PuCl5 (C2/c), (110) surface by the study of adsorption in HSE06+D4 (starting from r2SCAN+rVV10's structures) -> energy of adsorption of CO from the D4-corrected HSE06 hybrid functional -0.12 eV
sodium protactinium iodide (Na₂PaI₆) (Pnnm), (110) surface, slab: large by the study of adsorption in HSE06+D4 (starting from r2SCAN+rVV10's structures) -> energy of adsorption of CO from the D4-corrected HSE06 hybrid functional -0.26 eV
AgFeSe2 (Ibam), (010) surface by the study of adsorption in HSE06+D4 (starting from r2SCAN's structures) -> energy of adsorption of CO from the D4-corrected HSE06 hybrid functional -0.16 eV
rhenium technetium iodide (Re₂TcI₉) (P2₁/m), (010) surface, slab: large by the study of adsorption in HSE06+D4 (starting from r2SCAN+rVV10's structures) -> energy of adsorption of CO from the D4-corrected HSE06 hybrid functional -0.56 eV
rhenium iodide (ReI₃) (Pmmn), (001) surface by the study of adsorption in HSE06+D4 (starting from r2SCAN+rVV10's structures) -> energy of adsorption of CO from the D4-corrected HSE06 hybrid functional -0.13 eV
lithium scandium telluride (LiScTe₂) (R3̄m), (0001) surface, slab: large by the study of adsorption in HSE06+D4 (starting from r2SCAN+rVV10's structures) -> energy of adsorption of CO from the D4-corrected HSE06 hybrid functional -0.39 eV
ordered Cd₀.₅Zn₀.₅Te (I4̄2d), (110) surface by the study of adsorption in HSE06+D4 (starting from r2SCAN+rVV10's structures) -> energy of adsorption of CO from the D4-corrected HSE06 hybrid functional -0.33 eV
NaBaAgSiO₄ (P4̄2c), (101) surface, slab: large by the study of adsorption in HSE06+D4 (starting from r2SCAN's structures) -> energy of adsorption of CO from the D4-corrected HSE06 hybrid functional -1.50 eV
lithium zirconium tin sulfide (Li₂ZrSnS₄) (P2/c), (121) surface, slab: large by the study of adsorption in HSE06+D4 (starting from r2SCAN+D3's structures) -> energy of adsorption of CO from the D4-corrected HSE06 hybrid functional -0.61 eV
Nb₆I₁₃F (Cc), (010) surface by the study of adsorption in HSE06+D4 (starting from r2SCAN+rVV10's structures) -> energy of adsorption of CO from the D4-corrected HSE06 hybrid functional -0.89 eV
BeSnAsP (I2₁2₁2₁), (110) surface, slab: large by the study of adsorption in HSE06+D4 (starting from r2SCAN+rVV10's structures) -> energy of adsorption of CO from the D4-corrected HSE06 hybrid functional -1.13 eV
thallium scandium sulfide (TlSc₃S₅) (C2/m), (100) surface by the study of adsorption in HSE06+D4 (starting from r2SCAN+rVV10's structures) -> energy of adsorption of CO from the D4-corrected HSE06 hybrid functional -0.72 eV
barium palladium zirconium oxide (Ba₄Pd₂ZrO₈) (Immm), (001) surface, slab: large by the study of adsorption in HSE06+D4 (starting from r2SCAN's structures) -> energy of adsorption of CO from the D4-corrected HSE06 hybrid functional -0.87 eV
Sm2ZrS5 (Pnma), (001) surface by the study of adsorption in HSE06+D4 (starting from r2SCAN's structures) -> energy of adsorption of CO from the D4-corrected HSE06 hybrid functional -0.54 eV
Co4Sc3Cr2V3O16 (P21), (100) surface, slab: large by the study of adsorption in HSE06+D4 (starting from r2SCAN's structures) -> energy of adsorption of CO from the D4-corrected HSE06 hybrid functional -1.41 eV
ZnBeTe2 (I-42d), (110) surface by the study of adsorption in HSE06+D4 (starting from r2SCAN's structures) -> energy of adsorption of CO from the D4-corrected HSE06 hybrid functional -0.86 eV
NiTa2O6 (P42/mnm), (110) surface, slab: large by the study of adsorption in HSE06+D4 (starting from r2SCAN's structures) -> energy of adsorption of CO from the D4-corrected HSE06 hybrid functional -0.80 eV
KBe₆IBr₁₂ (R3̄), (43̄1̄1) surface by the study of adsorption in HSE06+D4 (starting from r2SCAN+rVV10's structures) -> energy of adsorption of CO from the D4-corrected HSE06 hybrid functional -0.83 eV
ZrGe₈Si₃Se₂₄ (C2), (100) surface by the study of adsorption in HSE06+D4 (starting from r2SCAN+rVV10's structures) -> energy of adsorption of CO from the D4-corrected HSE06 hybrid functional -0.21 eV
nickel platinum phosphide (NiPtP₄) (P2₁/c), (001) surface, slab: large by the study of adsorption in HSE06+D4 (starting from r2SCAN+rVV10's structures) -> energy of adsorption of CO from the D4-corrected HSE06 hybrid functional -0.67 eV
ZnAlAsSe (R3m), (112̄0) surface, slab: large by the study of adsorption in HSE06+D4 (starting from r2SCAN's structures) -> energy of adsorption of CO from the D4-corrected HSE06 hybrid functional -0.66 eV
vanadium gallium carbide (V₃Ga₂C₂) (P6₃/mmc), (0001) surface by the study of adsorption in HSE06+D4 (starting from r2SCAN's structures) -> energy of adsorption of CO from the D4-corrected HSE06 hybrid functional -0.78 eV
lithium magnesium chromium fluoride (LiMg₄CrF₁₂) (P2₁2₁2), (310) surface by the study of adsorption in HSE06+D4 (starting from r2SCAN's structures) -> energy of adsorption of CO from the D4-corrected HSE06 hybrid functional -1.06 eV